MACE-MPA-0 (machine-learned potential) predicts that Sn2S3 (R-3m, rhombohedral) (remark: doubtful: it includes the strain energy of another functional's geometry) has an energy of formation of -0.32 eV per atom. Experiment gives Sn2S3 (orthorhombic, Pnma) a formation enthalpy of -0.5464 eV/atom (298 K).
BLYP predicts that B1 InN has a density of states within about 0.4 eV of the Fermi level of 0.190 states/eV per atom.
LDA gives ilmenite CdSnO3 (R-3, rhombohedral) a volume of 12.8 Å³ per atom.
r2SCAN+D3(BJ) gives ZnHg3S2Se2 (C2, monoclinic) an energy of mixing from Hg2SSe and Zn2SSe in the I-42d structure of 5.987 meV/atom.
r2SCAN predicts that Ba3Ca3Se5S (Cm, monoclinic) has a static permittivity of 12.2.
MS2 gives SrCoO6Cl (P312, trigonal) a hole mass (harmonic mean over directions) of 4.451 m_e.
AFQMC predicts that PbB2O3F2 (P31m) has a cohesive energy of 5.778 eV/atom.
vdW-DF-cx predicts that SbOBr (P4/nmm, tetragonal) has an energy of formation of -1.25 eV per atom.